First-principles data

Compound	Symmetry	System	Method	Remark	Result
zincblende zinc sulphide	-	Clᵢ migration, path: the lowest for long-range travel, charge +1	r2SCAN meta-GGA	a rival form or path lies close; not checked against measurements	activation energy for migration under hydrostatic strain, volume change -1.5% 0.716 eV; activation energy for migration under hydrostatic strain, volume change +1.5% 0.730 eV; Em at -2% biaxial (001) in-plane strain, most favourable orientation 0.726 eV; Em at +2% biaxial (001) in-plane strain, most favourable orientation 0.760 eV; activation energy for migration in the most favorable orientation, uniaxially stressed along [110] to -1% strain 0.751 eV; activation energy for migration in the most favorable orientation, uniaxially stressed along [110] to +1% strain 0.751 eV
HfO2	Pca21	Cr migration by the interstitial mechanism, path: the lowest for long-range travel along one line, charge 0	r2SCAN meta-GGA	a change of spin could lower the barrier; a rival form or path lies close; the supercell may bias an open shell's anisotropy; not checked against measurements	activation energy for migration under hydrostatic strain, volume change -1.5% 2.427 eV; activation energy for migration under hydrostatic strain, volume change +1.5% 2.186 eV; migration energy at -2% biaxial strain in the (001) plane 2.613 eV; migration energy at +2% biaxial strain in the (001) plane 1.937 eV; migration barrier Em, uniaxially stressed along [100] to -1% strain 2.384 eV; migration barrier Em, uniaxially stressed along [100] to +1% strain 2.199 eV
cubic yttria	-	vacancy-mediated Ca diffusion on the Y sublattice, path: the lowest for long-range travel, charge -4	r2SCAN meta-GGA	the pair may not be bound; a rival form or path lies close; not checked against measurements	activation energy for migration under hydrostatic strain, volume change -1.5% 2.597 eV; activation energy for migration under hydrostatic strain, volume change +1.5% 2.636 eV; Em at -2% biaxial (001) in-plane strain, most favourable orientation 2.388 eV; Em at +2% biaxial (001) in-plane strain, most favourable orientation 2.471 eV; activation energy for migration in the most favorable orientation, uniaxially stressed along [110] to -1% strain 2.570 eV; activation energy for migration in the most favorable orientation, uniaxially stressed along [110] to +1% strain 2.605 eV
alpha-quartz germania	P3₁21, No. 152	Alᵢ migration, path: the lowest for long-range travel along one line, charge +3	r2SCAN meta-GGA	a rival form or path lies close; not checked against measurements	activation energy for migration under hydrostatic strain, volume change -1.5% 0.432 eV; activation energy for migration under hydrostatic strain, volume change +1.5% 0.450 eV; migration energy at -2% biaxial strain in the (001) plane 0.440 eV; migration energy at +2% biaxial strain in the (001) plane 0.433 eV; activation energy for migration in the most favorable orientation, uniaxially stressed along [100] to -1% strain 0.437 eV; activation energy for migration in the most favorable orientation, uniaxially stressed along [100] to +1% strain 0.430 eV
θ-aluminum oxide	-	Snᵢ migration, path: the lowest for long-range travel along one line, charge 0	r2SCAN meta-GGA	a rival form or path lies close; not checked against measurements	activation energy for migration under hydrostatic strain, volume change -1.5% 0.560 eV; activation energy for migration under hydrostatic strain, volume change +1.5% 0.443 eV; migration energy at -2% biaxial strain in the (001) plane 0.510 eV; migration barrier Em, uniaxially stressed along [100] to -1% strain 0.530 eV; migration barrier Em, uniaxially stressed along [100] to +1% strain 0.472 eV